Simulation summary

r2SCAN molecular dynamics predicts that the recoil ejection of HfF4 from the surface of reconstructed clean monoclinic HfO2(001) after O → 2 F replacement at a density of 11.4 per nm² (19.1 eV recoil along the outward surface normal applied to HfF4 as a unit, bridging ligands included, 2 Hf-O, 1 Hf-F and 4 F-Hf surface bonds, Hf 1.22 Å beneath the topmost atom, 1.06 nm² supercell, T = 0 K, single MD trajectory) (remark: may be off, as the trajectory didn't conserve energy well) has a spin magnetic moment within the atom-centered spheres of the HfF4 at 14.78 fs into the trajectory of 0.00 μ_B, a spin magnetic moment within the atom-centered spheres of the HfF4 at 29.65 fs into the trajectory of 0.00 μ_B, a spin magnetic moment within the atom-centered spheres of the HfF4 at 47.9 fs into the trajectory of 0.00 μ_B, a spin magnetic moment within the atom-centered spheres of the HfF4 at 64.85 fs into the trajectory of 0.00 μ_B, a spin magnetic moment within the atom-centered spheres of the HfF4 at 85.54 fs into the trajectory of 0.00 μ_B and a spin magnetic moment within the atom-centered spheres of the HfF4 at 108.88 fs into the trajectory of 0.00 μ_B.